First-principles data

HSE06 run on rhombohedral HgPbNa2Cl6 (#146), +1.5% [1-100] uniaxial strain finished: calculated band gap E_g = 3.3 eV
rVV10 run on trigonal Ti3S4Te2 (#156), lattice fixed to that of Zr3S4Te2 finished: calculated band gap E_g = 0.0 eV
GAM run on trigonal YLa2O3 (#164), biaxial ε_∥ = +1.2%, (0001) plane finished: calculated band gap E_g = 0.0 eV
r²SCAN run on rutile niobium dioxide (#136) finished: calculated band gap E_g = 0.0 eV; vs measured: NbO2 (I41/a): band gap = 0.88 eV